Calculated properties

We ran RPBE on YMg₅Pd₆ intermetallic (space group Cmmm, #65) and found that its E_ads(H) from RPBE is -0.29 eV.

We ran RPBE on the (010) surface of In5P3Te3 (space group Pmm2) (remark: relaxed again to a volume 9% larger than its try's) and found that its E_ads(H) from RPBE is 0.30 eV.

When the (001) surface of Sc9O5Te5 (space group P4/n) is calculated with RPBE, the E_ads(H) from RPBE is -0.55 eV.

We ran RPBE on the (310) surface of CaNi4Ga2 (space group P42/mnm) and found that its E_ads(H) from RPBE is -0.73 eV, its energy of adsorption of NH₂ (GGA-RPBE) is -0.88 eV and its RPBE adsorption energy difference ΔE_H − ΔE_NH₂ is 0.15 eV.

When ZrCu₄Si₂ (zirconium copper silicide) (space group P4₂/mnm, #136) is calculated with RPBE, the E_ads(H) from RPBE is -0.398 eV.

We ran RPBE on the (101̄3) surface of Mn₂Fe₃Al₄ intermetallic (space group P3̄m1, #164) and found that its E_ads(H) from RPBE is -0.334 eV.

When the (001) surface of Sc₂Ni₂Cu intermetallic (space group Immm, #71) is calculated with RPBE, the E_ads(H) from RPBE is -0.40 eV, the energy of adsorption of CO (GGA-RPBE) is -1.588 eV and the RPBE adsorption energy difference ΔE_H − ΔE_CO is 1.19 eV.

We ran RPBE on the (0001) surface of RhPd intermetallic (space group R3̄m, #166) and found that its E_ads(H) from RPBE is -0.221 eV, its energy of adsorption of CO (GGA-RPBE) is -1.20 eV and its RPBE adsorption energy difference ΔE_H − ΔE_CO is 0.98 eV.

We ran RPBE on the (0001) surface of Ti3VC2Sb2 (space group P3m1) and found that its E_ads(H) from RPBE is -0.71 eV, its E_ads(O) from RPBE is -1.57 eV and its hydrogen adsorption energy minus oxygen adsorption energy calculated with the RPBE functional is 0.86 eV.

We ran RPBE on the (131) surface of NbFeB₃ (niobium iron boride) (space group Cmcm, #63) and found that its E_ads(H) from RPBE is -0.38 eV, its energy of adsorption of OH (GGA-RPBE) is -0.51 eV and its RPBE adsorption energy difference ΔE_H − ΔE_OH is 0.12 eV.

We ran RPBE on the half-Heusler LiZnAs(110) surface and found that its E_ads(H) from RPBE is 0.66 eV.

We ran RPBE on the (100) surface of Cu2HgGeTe2Se2 (space group C2) (remark: relaxed again to a volume 10% larger than its try's) and found that its E_ads(H) from RPBE is 0.85 eV.

We ran RPBE on the (001) surface of Hg₃CdS₄ (mercury cadmium sulfide) (space group I4̄2m, #121) (remark: relaxed again to a volume 9% larger than its try's) and found that its E_ads(H) from RPBE is 0.70 eV.

We ran RPBE on the (112) surface of Ni6GeSi (space group P4/mmm) (slab: large) and found that its E_ads(H) from RPBE is -0.80 eV, its energy of adsorption of CO (GGA-RPBE) is -1.86 eV and its RPBE adsorption energy difference ΔE_H − ΔE_CO is 1.06 eV.

When the (112) surface of BaPdIn₂Si (barium palladium indium silicide) (space group I4mm, #107) is calculated with RPBE, the E_ads(H) from RPBE is -0.54 eV, the energy of adsorption of OH (GGA-RPBE) is -0.90 eV and the RPBE adsorption energy difference ΔE_H − ΔE_OH is 0.36 eV.

When the (101̄1) surface of Ni₃Se₈ (nickel selenide) (space group R3̄, #148) is calculated with RPBE, the E_ads(H) from RPBE is 0.05 eV, the E_ads(O) from RPBE is 1.84 eV and the hydrogen adsorption energy minus oxygen adsorption energy calculated with the RPBE functional is -1.79 eV.

We ran RPBE on the (001) surface of NaZnAs (sodium zinc arsenide) (space group P4/nmm, #129) and found that its E_ads(H) from RPBE is 1.44 eV.

We ran RPBE on PrMg₄Pd₂ intermetallic (space group P4₂/mnm, #136) and found that its E_ads(H) from RPBE is -0.51 eV and its RPBE adsorption energy difference ΔE_H − ΔE_CO is 0.52 eV.

When the (110) surface of FeN (iron nitride) (space group F4̄3m, #216) is calculated with RPBE (remark: relaxed again to a volume 12% smaller than its try's), the E_ads(H) from RPBE is -0.05 eV.

We ran RPBE on the C14 TaMn₂(112̄0) surface and found that its E_ads(H) from RPBE is -0.77 eV, its energy of adsorption of CH₃ (GGA-RPBE) is 0.29 eV and its RPBE adsorption energy difference ΔE_H − ΔE_CH₃ is -1.06 eV.

We ran RPBE on the hcp Ru(0001) surface and found that its E_ads(H) from RPBE is -0.47 eV, its E_ads(N) from RPBE is -0.87 eV and its hydrogen adsorption energy minus nitrogen adsorption energy calculated with the RPBE functional is 0.396 eV.

When the (110) surface of FeCo₂B (iron cobalt boride) (space group Pnma, #62) is calculated with RPBE, the E_ads(H) from RPBE is -0.572 eV, the energy of adsorption of CO (GGA-RPBE) is -1.57 eV and the RPBE adsorption energy difference ΔE_H − ΔE_CO is 1.00 eV.

When the (112) surface of WMnPt₆ intermetallic (space group P4/mmm, #123) is calculated with RPBE, the E_ads(H) from RPBE is -0.45 eV, the E_ads(S) from RPBE is -2.07 eV and the hydrogen adsorption energy minus sulfur adsorption energy calculated with the RPBE functional is 1.62 eV.

When the (110) surface of CrGa₄ intermetallic (space group Im3̄m, #229) is calculated with RPBE, the E_ads(H) from RPBE is -0.50 eV.